With r²SCAN+U, we obtain for trigonal KMo(SO₄)₂ [P-3, #147] a volume of 14.0 Å³/atom.
Calculations on monoclinic Li₂Co₃F₈ [C2/m, #12] with r²SCAN+U yield a Curie Weiss temperature of 36 K.
Calculations on orthorhombic Ti₃IrN [Cmcm, #63] with DFT-r2SCAN yield an elastic constant (C44) of 107 GPa, an elastic constant (C55) of 123 GPa and an elastic constant (C66) of 107 GPa.
With DFT-r2SCAN, we obtain for orthorhombic HfNbB₄ [Immm, #71] a unscreened plasma energy of free electrons of 6.74 eV, a least unscreened plasma energy over polarisations of 6.26 eV, a lowest plasmon of 22.64 eV, a plasmonic quality −ε1/ε2 at 633 nm of 0.46, a sunlight absorbed by an opaque piece of 36 % and a daylight through a 10 nm film of 32 %.